Calculated properties

According to GGA-PBEsol, a neutral rhodium-on-indium antisite (RhIn) in InRh$_2$Mn (P4/mmm, No. 123) (biaxially strained by -1% in the (001) plane, cell of 32 atoms) has a density of electronic states g(E) within roughly 0.4 eV on either side of the Fermi level of 0.794 states/eV per atom, a spin polarisation in the vicinity of the Fermi level of 46.35 %, a M$_{tot}$ per cell of 33.17 μB and a max. atomic spin moment m$_s$ of 3.453 μB. At the r²SCAN+rVV10 level, TiZrHfTe$_6$ (Cm, No. 8) (remark: doubtful: it includes the strain energy of another functional's geometry) shows a ΔH$_f$ of -0.9 eV per atom.